Calculated properties

| Formula | Space group | Case | Functional | Remark | Result |
|---|---|---|---|---|---|
| S2Zr | - | neutral v(S) center in a sheet, 36-atom cell | DFT (LDA) | - | electron work function 5.3 eV |
| MgSe2Sr | P4/mmm | - | WC | doubtful: it includes the strain energy of another functional's geometry | energy of mixing ΔE_mix (reference states: MgSe and SrSe, both in space group Fm-3m) 144.6 meV/atom |